First-principles data

transition state in the aqueous oxidation of the Si-H bond of Si(AsH2)(SiH3)(OH)-H (a cluster model of silicon with arsenic) by peracetic acid, 3 further explicit waters, etchant at 1 mol/L, one-step oxidation; at this point: Si-O forms, H-O forms, Si-H breaks, O-O breaks and H transfer by B3LYP-D4/C-PCM -> Si-H distance (bond to the leaving group) 1.544 Å, magnitude of the imaginary frequency 551 cm-1, Si-O distance (forming bond) 1.876 Å, angle between the forming bond and the bond to the leaving group 61 degrees
Al3Ga2Ba3 (No. 194), geometry optimized at the r²SCAN level by LAK + Boltzmann transport with a constant relaxation time (remark: the same calculation in r2SCAN missed its lab check on Hall coefficients for a constant mean free path; a component's sign depends on the scattering that is assumed) -> ordinary weak-field Hall coefficient at 295 K (negative if electron-like) (field along a) 5.39 ×10⁻¹⁰ m³/C, ordinary weak-field Hall coefficient at 295 K (negative if electron-like) (field along c) -7.27 ×10⁻¹⁰ m³/C, ordinary weak-field Hall coefficient at 295 K (negative if electron-like) (averaged over directions) 1.17 ×10⁻¹⁰ m³/C
HfO2 (amorphous, 6.7 surface OH per nm²), N atom (bonded to 2 C and Zr, and to Hf of the surface) of intact adsorbed ZrCp(NMe2)3, surface coverage 0.84 nm⁻² by PBEsol ΔSCF on r2SCAN+rVV10 geometries (remark: its lab check passed, but had no case like this; one small patch, and a learned potential made the glass; a bond of the surface opens) -> core-level N 1s binding energy (from the vacuum level of the adsorbate-free surface, calibrated to one measured line) 402.69 eV
surface reaction H2* + Cl* → HCl* + H* on the N/Ti-terminated TiN(100) surface by harmonic transition-state theory on optB88-vdW//rev-vdW-DF2 (remark: the same calculation in rev-vdW-DF2 missed its lab check on barriers; freeing the products takes more than this barrier; a reactant or product has no intact minimum) -> log10 of the forward rate constant in s⁻¹ (200 °C, per site at unit coverages) -6.3, log10 of the forward rate constant in s⁻¹ (300 °C, per site at unit coverages) -3.0, log10 of the forward rate constant in s⁻¹ (400 °C, per site at unit coverages) -0.7
amorphous In-Ga-Zn oxide (In:Ga:Zn = 2:3:1), O atom (bonded to 2 In and 2 Ga; 3.03 Å from the defect) at interstitial H (charge +1; as a hydroxyl; nearest metals In at 2.7 Å, In at 2.8 Å, In at 2.9 Å, In at 2.9 Å and In at 3.0 Å) by r2SCAN (remark: such values missed their lab check; a learned potential made the glass) -> quadrupole coupling C_Q of ¹⁷O 4.17 MHz, field-gradient asymmetry η 0.69
gas-phase ligand-exchange reaction Ta(CH3O)5 + BH3 → TaH(CH3O)4 + BH2OCH3 by ωB97X-D3(BJ) -> Ta-H distance (new bond in the first product) 1.79 Å, Ta-H Mayer bond order (new bond in the first product) 0.98, Hirshfeld charge on the Ta in the first product 0.78 e, B-O distance (new bond in the second product) 1.34 Å, B-O Mayer bond order (new bond in the second product) 1.38, Hirshfeld charge on the B in the second product 0.19 e
titanium disilicide (No. 70), In substituting for Si at the (001) stacking fault, 1/4[110] shift, indexed in the cell with c > a > b by r2SCAN -> Bader charge of In (on the site nearest the fault plane) -0.09 e, distance from In to its nearest atom (on the site nearest the fault plane) 2.671 Å, Bader charge of In (far from the fault) -0.10 e, distance from In to its nearest atom (far from the fault) 2.656 Å, relaxation volume (far from the fault) 10.9 Å³
addition reaction Ta((CH3)3CN)(N(CH3)2)3(g) + N2H4(g) → Ta((CH3)3CNH)(N(CH3)2)3(NH2NH)(g) by r2SCAN-D4//ωB97X-D3(BJ) (remark: not checked against measurements) -> reaction enthalpy at 298 K -68.8 kJ/mol
tantalum carbide (No. 225), lithium impurity atoms dissolved, element-rich limits at μi = μi(pure element) or where a vacancy formation energy reaches zero, other compounds neglected by RPBE on r2SCAN geometries (remark: the same calculation in r2SCAN missed its lab check; may not be converged with the cell's size; this route is in doubt) -> equilibrium activation energy of diffusion by Ta vacancies, from its most stable site (Ta-rich) 7.23 eV, equilibrium activation energy of diffusion by Ta vacancies, from its most stable site (C-rich) 6.82 eV
tetragonal PbTiO3 (P4mm), W on Ti's site by r2SCAN -> Bader charge of the W atom (defect charge +2) 3.11 e
water-induced Si–C bond rupture in a low-κ organosilicate modeled as a Si(OH)F2-CH3 cluster in aqueous solution, associative mechanism, in pure water, 3 extra water molecules treated explicitly by ωB97M-V/SMD//B3LYP-D4 (remark: this method missed its lab check) -> Gibbs energy of the reactant complex relative to the separated reactants (25 °C) 17.3 kJ/mol, Gibbs energy of the first transition state relative to the separated reactants (Si-O forms, 25 °C) 42.3 kJ/mol, Gibbs energy of the intermediate relative to the separated reactants (adduct, 25 °C) 39.6 kJ/mol, Gibbs energy of the second transition state relative to the separated reactants (Si-C breaks and 2 H transfers, 25 °C) 164.6 kJ/mol, Gibbs energy of the product complex relative to the separated reactants (25 °C) -72.3 kJ/mol
near-interfacial V_O in model 2 of an amorphous SiO2/InGaZnO4 bilayer, both layers amorphous, 1.7 Å from interface 1 in a-SiO2, coordinated by 2 Si by TASK (remark: one site in one model; a nearby site is lower; a lower state of another sort isn't counted; includes a wider rearrangement of the stack; not converged with the cell's size; the same calculation in HSE06 missed its lab check) -> effective correlation energy U (charge +1) -1.16 eV
Zr in place of one Mo atom 4.4 Å below the Mo(110) surface by RPBE on rescaled rev-vdW-DF2 geometries (remark: the same calculation in rev-vdW-DF2 missed its lab check on pure metals) -> substitution energy (Zr taken from solid Zr, Mo returned to solid Mo) -0.20 eV
gas-phase dissociative electron attachment e⁻ + iBu → C3H6 + CH3⁻, parent molecule: isobutyl radical by r2SCAN-D4//ωB97X-D3(BJ) (remark: not checked against measurements) -> thermochemical threshold energy at 0 K 1.08 eV
Cl substituting for W at the coincidence interface of tetragonal WSi2(110) with N-terminated TiN(111), one solute atom per 0.71 nm², matched at 4:9 surface cells, rotated by 0.2°, TiN strained by 1.2% and 0.4% by r2SCAN (remark: not checked against measurements; an idealized interface, with no sites tried inside the TiN) -> free-surface segregation energy from a substitutional site in bulk WSi2 (negative if bound) (solute on the WSi2 fracture surface) -10.97 eV
zinc-blende GeSi, sodium replacing silicon by HSE06 (remark: a charge may not be stable; not converged with the cell's size) -> transition level above valence band (-2/-3) 1.09 eV, transition level below conduction band (-2/-3) 0.00 eV
interstitial H at the Σ5 (310)[001] symmetric tilt grain boundary in CsCl-type NiAl, 3.86 solute atoms per nm² by PBEsol + Landauer transport (remark: the same calculation in r2SCAN missed its lab check on pure metals' clean boundaries) -> specific resistance added to the clean boundary's 0.098 fΩ m², specific resistance 0.653 fΩ m², mean electron reflection probability 39.7 %, Landauer conductance per area 0.6071 ×10¹⁵ S/m²
amorphous MoO3 with 4.1 OH per nm² (a model of molybdenum's native oxide) versus amorphous SiO2 with 4.1 OH per nm², initial uptake of tricarbonyl(trimethylenemethane)ruthenium with no inhibitor, precursor at 10 Pa by transition-state theory on r2SCAN+rVV10 (no better than guessing on published processes) (remark: this method missed its lab check on sticking probabilities; first steps on ideal surfaces, not a film's selectivity; one patch of a glass that a learned potential made; the limits are for a further step that takes 1 s or no time; the reference surface relaxed to a lower form; the slab has a lower form; this approach missed its lab check on selectivity; uptake on oxidised Mo may be too low) -> lower limit of log10 of the uptake rate on oxidised Mo over that on SiO2 (250 °C) 1.4, lower limit of log10 of the uptake rate on oxidised Mo over that on SiO2 (350 °C) -0.6, upper limit of log10 of the uptake rate on oxidised Mo over that on SiO2 (250 °C) 2.9, upper limit of log10 of the uptake rate on oxidised Mo over that on SiO2 (350 °C) 5.3
gas-phase dissociative ionization e⁻ + SnH2Me2 → SnH2Me + CH3⁺ + 2 e⁻ by B2GP-PLYP-D3(BJ)//ωB97X-D3(BJ) (remark: not checked against measurements) -> thermochemical threshold energy at 0 K 12.68 eV
iridium (No. 225), free-standing (100) nanofilm (thickness 1.16 nm), 6 ML, T = 300 K, I ∥ [011] by r2SCAN (remark: not checked against measurements) -> ballistic conductance per width 25.3 G₀/nm, ballistic conductance per cross-sectional area 1.70 ×10¹⁵ S/m², ratio to the bulk's ballistic conductance per area 0.846, ratio to the bulk's conductivity (at the same constant relaxation time) 0.688
3C-SiC (F-43m), N on C's site next to a vacancy of Si, 3C polytype, charge 0, spin 3/2, about C3v symmetry, nucleus: C with 3 Si at 1.84 Å, with the most spin, mean of 3 alike by DD-PBE0 on HSE06 geometries (remark: a state with opposed spins is lower; not HSE06's ground state) -> isotropic ¹³C hyperfine coupling a 33.2 MHz, axial ¹³C hyperfine coupling b (A∥ = a + 2b) 21.1 MHz, net spin on the atom (in its Voronoi cell) 0.745 electrons
wurtzite aluminum nitride, phosphorus replacing nitrogen by HSE06 (remark: the host's gap may be too narrow) -> transition level above valence band (+2/+1) 0.55 eV, transition level below conduction band (+2/+1) 5.04 eV, transition level above valence band (+1/0) 0.94 eV, transition level below conduction band (+1/0) 4.66 eV
a shorted capacitor of wurtzite Al0.67Sc0.33N (0001) on Pt(111) and under Al(111), 8 cation planes thick, ordered alloy with zigzag chains of the rarer cation, fcc Pt and fcc Al strained to fit the film, abrupt single-domain model by r2SCAN+rVV10 (remark: not checked against measurements) -> lower principal strain of the bottom electrode to fit the film (positive if tensile) 1.3 %, higher principal strain of the bottom electrode to fit the film (positive if tensile) 1.8 %, lower principal strain of the top electrode to fit the film (positive if tensile) 0.0 %, higher principal strain of the top electrode to fit the film (positive if tensile) 0.5 %
V_O defect in the interface region of a-HfO2 on a-Al2O3, 0.1 Å into the amorphous Al2O3 from interface 1, total charge +1, reaction: H in the O vacancy → the vacancy + H on a nearby anion by r2SCAN (remark: one path at one site in one model; only H's modes are counted, with one too many at the saddle; not checked against measurements) -> zero-point correction to the forward barrier (with hydrogen) 0.010 eV, zero-point correction to the forward barrier (with deuterium) 0.007 eV, zero-point correction to the reverse barrier (with hydrogen) -0.081 eV, zero-point correction to the reverse barrier (with deuterium) -0.057 eV, zero-point correction to the reaction energy (with hydrogen) 0.091 eV, zero-point correction to the reaction energy (with deuterium) 0.064 eV